Simulation summary

| compound | system | method | D(E) averaged from about 0.2 eV below to about 0.2 eV above E_F [states/eV per atom] |
|---|---|---|---|
| MnP-type nickel germanide(100) surface | 8.0 Å thick | LDA | 0.563 |